- MgSiO₃ in the amorphous state, reaction Si-O + H2O → Si-OH + H-O of one molecule with one Si-O bond, at one 1.6 Å bond picked for a low transition state, with the attacked Si bonded to 4 O, and the leaving O to 1 Si and 3 Mg at angles of 116°, 118° and 139° to the bond, in the product: r²SCAN+rVV10 (remark: a learned potential made the glass; other bonds change too; the attacked bond doesn't fully break) distance between the attacked Si and the leaving O 1.68 Å, Si···O separation of the attacked centre and the guest molecule's O 1.89 Å, d(O_molecule–H_transferred) 2.54 Å, interatomic distance between the departing O and the migrating H 1.06 Å
- HfSiO₄ in the amorphous state, reaction Si-O + H2O → Si-OH + H-O of one molecule with one Si-O bond, at one 1.61 Å bond picked as typical, with the attacked Si bonded to 4 O, and the leaving O to 1 Si and 2 Hf at angles of 96° and 159° to the bond, with the molecule beside it, before it reacts: r²SCAN+rVV10 (remark: a learned potential made the glass; other bonds change too) distance between the attacked Si and the leaving O 1.61 Å, Si···O separation of the attacked centre and the guest molecule's O 2.88 Å, d(O_molecule–H_transferred) 0.98 Å, interatomic distance between the departing O and the migrating H 3.05 Å
- OSG (SiCOH) with one methyl group per three Si atoms (modeled as Si₃₀C₁₀O₅₅H₃₀), reaction Si-O + HF → Si-F + H-O of one molecule with one Si-O bond, once the molecule has reacted with one 1.63 Å bond between the attacked Si (bonded to 4 O) and the leaving O (bonded to 2 Si, bond angle 127°), selected for its low transition state: r²SCAN+rVV10 (remark: the glass is a bond-switching model) distance between the attacked Si and the leaving O 3.09 Å, Si···F separation of the attacked centre and the guest molecule's F 1.59 Å, d(F_molecule–H_transferred) 2.55 Å, interatomic distance between the departing O and the migrating H 0.97 Å
- Si₂N₂O in the amorphous state, reaction Si-O + H2 → Si-H + H-O of one molecule with one Si-O bond, after reaction at a typical Si–O bond with length 1.6 Å and Si–O–Si angle 145°, attacked Si initially having 3 O and 1 N neighbors, leaving O having 2 Si: r²SCAN+rVV10 (remark: a learned potential made the glass; the attacked bond doesn't fully break) distance between the attacked Si and the leaving O 1.86 Å, d(Si–H) between the attacked atom and the attacking atom from the molecule 1.44 Å, r(attacking H···transferred H) 2.97 Å, interatomic distance between the departing O and the migrating H 0.99 Å
- BPSG oxide with atomic ratios B/Si = 3/14 and P/Si = 2/14 (simulation cell Si₂₈B₆P₄O₇₅), reaction Si-O + H2 → Si-H + H-O of one molecule with one Si-O bond, in the product state after cleavage of one typical Si–O bond (length 1.61 Å, Si–O–Si angle 137°, Si center bound to 4 O, departing O to 2 Si): r²SCAN+rVV10 (remark: the glass is a bond-switching model) distance between the attacked Si and the leaving O 2.97 Å, d(Si–H) between the attacked atom and the attacking atom from the molecule 1.46 Å, r(attacking H···transferred H) 3.42 Å, interatomic distance between the departing O and the migrating H 0.97 Å
- porous carbon-doped oxide (SiCOH) with a methyl-to-silicon ratio of 2:3 (Si₂₇C₁₈O₄₅H₅₄ supercell), reaction Si-O + HF → Si-F + H-O of one molecule with one Si-O bond, before reaction, with the molecule sitting by one 1.62 Å bond chosen for a low TS, where the attacked Si has bonds to 3 O and 1 C, and the leaving O to 2 Si with a bond angle of 136°: r²SCAN+rVV10 (remark: the glass is a bond-switching model) distance between the attacked Si and the leaving O 1.65 Å, Si···F separation of the attacked centre and the guest molecule's F 3.43 Å, d(F_molecule–H_transferred) 0.96 Å, interatomic distance between the departing O and the migrating H 1.63 Å
- Y₂Si₂O₇ in the amorphous state, reaction Si-O + H2O → Si-OH + H-O of one molecule with one Si-O bond, at one 1.62 Å bond picked for a low transition state, with the attacked Si bonded to 4 O, and the leaving O to 1 Si and 2 Y at angles of 94° and 126° to the bond, with the molecule beside it, before it reacts: r²SCAN+rVV10 (remark: a learned potential made the glass; other bonds change too) distance between the attacked Si and the leaving O 1.63 Å, Si···O separation of the attacked centre and the guest molecule's O 3.09 Å, d(O_molecule–H_transferred) 0.97 Å, interatomic distance between the departing O and the migrating H 2.57 Å
- hydrogen-free silicon oxycarbide glass with 9 atomic percent carbon (simulated as Si₄₂C₁₀O₆₄), reaction Si-O + HF → Si-F + H-O of one molecule with one Si-O bond, initial state with the molecule beside one typical 1.6 Å bond, which joins the target Si (neighbors: 3 O, 1 C) to the leaving O (neighbors: 2 Si, bond angle 131°): r²SCAN+rVV10 (remark: the glass is a bond-switching model) distance between the attacked Si and the leaving O 1.62 Å, Si···F separation of the attacked centre and the guest molecule's F 3.59 Å, d(F_molecule–H_transferred) 0.95 Å, interatomic distance between the departing O and the migrating H 1.73 Å
- amorphous Hf2Si2O5N2, reaction Si-O + H2O → Si-OH + H-O of one molecule with one Si-O bond, at one 1.59 Å bond picked as typical, with the attacked Si bonded to 4 O, and the leaving O to 1 Si and 1 Hf at an angle of 129° to the bond, with the molecule beside it, before it reacts: r²SCAN+rVV10 (remark: a learned potential made the glass; other bonds change too) distance between the attacked Si and the leaving O 1.60 Å, Si···O separation of the attacked centre and the guest molecule's O 2.97 Å, d(O_molecule–H_transferred) 0.97 Å, interatomic distance between the departing O and the migrating H 2.08 Å
- a-SiO₂ with OH:Si = 1:6 (Si₃₆O₇₅H₆ cell), reaction Si-OH + HF → Si-F + H2O of one molecule with one Si-OH bond, at one 1.62 Å bond picked for a low transition state, with the attacked Si bonded to 4 O, and the leaving O to 1 H and 1 Si at an angle of 118° to the bond, with the molecule beside it, before it reacts: r²SCAN+rVV10 (remark: the glass is a bond-switching model) distance between the attacked Si and the leaving O 1.65 Å, Si···F separation of the attacked centre and the guest molecule's F 3.51 Å, d(F_molecule–H_transferred) 0.98 Å, interatomic distance between the departing O and the migrating H 1.51 Å
- amorphous CaMgSi2O6, reaction Si-O + H2O → Si-OH + H-O of one molecule with one Si-O bond, at one 1.68 Å bond picked as typical, with the attacked Si bonded to 4 O, and the leaving O to 2 Si and 1 Ca at angles of 89° and 124° to the bond, in the product: r²SCAN+rVV10 (remark: a learned potential made the glass; other bonds change too) distance between the attacked Si and the leaving O 3.22 Å, Si···O separation of the attacked centre and the guest molecule's O 1.68 Å, d(O_molecule–H_transferred) 2.65 Å, interatomic distance between the departing O and the migrating H 0.98 Å
- OSG network (SiCOH) of composition Si₃₂C₁₆O₄₈H₃₂ whose bridging units are 25% CH₂, reaction Si-O + H2O → Si-OH + H-O of one molecule with one Si-O bond, at the TS for a typical Si–O bond with length 1.64 Å and Si–O–Si angle 131°, attacked Si having 2 O and 2 C neighbors, leaving O having 2 Si: r²SCAN+rVV10 (remark: the glass is a bond-switching model; the highest of 2 saddles) distance between the attacked Si and the leaving O 2.24 Å, Si···O separation of the attacked centre and the guest molecule's O 1.73 Å, d(O_molecule–H_transferred) 2.22 Å, interatomic distance between the departing O and the migrating H 0.97 Å
- Zn₂SiO₄ in the amorphous state, reaction Si-O + HF → Si-F + H-O of one molecule with one Si-O bond, at one 1.64 Å bond picked for a low transition state, with the attacked Si bonded to 4 O, and the leaving O to 1 Si and 2 Zn at angles of 108° and 125° to the bond, with the molecule beside it, before it reacts: r²SCAN+rVV10 (remark: a learned potential made the glass; other bonds change too; the molecule is no longer intact at the start) distance between the attacked Si and the leaving O 1.65 Å, Si···F separation of the attacked centre and the guest molecule's F 3.21 Å, d(F_molecule–H_transferred) 1.25 Å, interatomic distance between the departing O and the migrating H 1.10 Å
- non-crystalline SiOCN with 11 atom % H (represented by Si₄₀O₄₀N₁₈C₁₀H₁₄), reaction Si-O + NH3 → Si-NH2 + H-O of one molecule with one Si-O bond, after reaction at a typical Si–O bond with length 1.62 Å and Si–O–Si angle 120°, attacked Si initially having 3 O and 1 N neighbors, leaving O having 2 Si: r²SCAN+rVV10 (remark: the glass is a bond-switching model; the attacked bond doesn't fully break) distance between the attacked Si and the leaving O 1.83 Å, Si···N separation of the attacked centre and the guest molecule's N 1.73 Å, d(N_molecule–H_transferred) 3.35 Å, interatomic distance between the departing O and the migrating H 0.99 Å
- Si₃₂P₄O₇₄ model of phosphosilicate glass with one phosphorus atom per eight silicon atoms, reaction Si-O + NH3 → Si-NH2 + H-O of one molecule with one Si-O bond, in the product state after cleavage of one typical Si–O bond (length 1.62 Å, Si–O–Si angle 131°, Si center bound to 4 O, departing O to 2 Si): r²SCAN+rVV10 (remark: the glass is a bond-switching model) distance between the attacked Si and the leaving O 3.32 Å, Si···N separation of the attacked centre and the guest molecule's N 1.70 Å, d(N_molecule–H_transferred) 1.80 Å, interatomic distance between the departing O and the migrating H 0.99 Å
- SiO₂ in the amorphous state, reaction Si-O + HCl → Si-Cl + H-O of one molecule with one Si-O bond, in the transition-state structure for one 1.63 Å bond of the attacked SiO4 unit, selected for a low-energy TS, the leaving O bridging 2 Si at an angle of 122°: r²SCAN+rVV10 (remark: a learned potential made the glass; the highest of 2 saddles) distance between the attacked Si and the leaving O 1.82 Å, Si···Cl separation of the attacked centre and the guest molecule's Cl 2.46 Å, d(Cl_molecule–H_transferred) 1.86 Å, interatomic distance between the departing O and the migrating H 1.04 Å